Computed values

4H-silicon carbide, Cd-on-Si substitution (Cd_Si), 4H polytype, charge 0, spin 1, on the hexagonal site of Si, about Cs symmetry, nucleus: Si with 4 C at 1.83 to 1.90 Å, 1.83 Å from the atom with the most spin, mean of 2 alike by DD-PBE0 on HSE06 geometries (remark: the isotropic part lacks core polarization) -> isotropic ²⁹Si hyperfine coupling a 10.0 MHz, axial ²⁹Si hyperfine coupling b (A∥ = a + 2b) 0.13 MHz